## ZnN6 (P1), C dopant on a N site (CN) (site 5 of 8), 1 in 24
r2SCAN results
computed max. energy gap near EF: 2.340 eV
computed energy of the lowest unoccupied state relative to the highest occupied state: 1.178 eV

## chalcopyrite AgInSe2 (I-42d), Si substituting for In, 1 in 10
HSE06 results
computed max. energy gap near EF: 0.945 eV
computed energy of the lowest unoccupied state relative to the highest occupied state: 0.000 eV
measured: undoped AgInSe2 (chalcopyrite, I-42d): band gap 1.24 eV (direct)

## Cs2K2CdP2 (R-3m), neutral Cs-on-K antisite defect (CsK), 49-atom cell
r2SCAN results
computed max. energy gap near EF: 1.039 eV
computed energy of the lowest unoccupied state relative to the highest occupied state: 1.039 eV

## Ti3GeO8 (Cmmm), neutral Ti vacancy defect (VTi) (site 2 of 2), 24-atom cell
vdW-DF-C09 results
remark: doubtful: the moment doesn't fit the electron count, so bands are partly filled on this k-mesh
computed max. energy gap near EF: 1.763 eV
computed energy of the lowest unoccupied state relative to the highest occupied state: 0.000 eV